Simulation summary

formula	space group	case	functional	remark	result
MoHfN₂	P6̄m2, no. 187	(112̄0) surface plane, 7.5 Å thick layer	GGA-PBE	-	mean distance to the nearest neighbour 2.107 Å; distance between the film's outermost nuclei 6.078 Å; shortest distance between two atoms 2.030 Å
GaCuSSe	Cc, no. 9	-	GGA-PBE	-	mean electron mass 0.09 m_e
ordered Mg₀.₅Zn₀.₅O	R3̄m, no. 166	(112̄0) surface plane, 7.5 Å thick layer	PBE+D3	-	ionization energy 4.80 eV
TaAlSr₄O₈	C2/m, no. 12	N atom occupying an O lattice site (N_{O}) (next to 1 Ta), N doping level: 12.5%	HSE06@PBE	-	calculated widest gap near the Fermi level 2.319 eV; calculated gap between filled and empty levels 2.036 eV; net spin moment of the cell 1 μB; largest spin moment on one atom 0.252 μB
GeSiO4	Cmmm	(010) surface, 9.2 Å film	GGA-PBE	-	ionization energy 7.69 eV
ordered In₀.₅Ga₀.₅Se₀.₅S₀.₅	-	2D slab	PBE+D4	-	calculated band gap 1.87 eV
Co₂CSe	Pmn2₁, no. 31	-	MACE-MPA-0 (machine-learned potential)	without LO-TO splitting	top optical phonon 430 cm-1
PdYGe	F4̄3m, no. 216	-	GGA-PBE	-	lattice constant a 6.430 Å; density 6.696 g/cm³; mean distance to the nearest neighbour 2.784 Å; shortest distance between two atoms 2.784 Å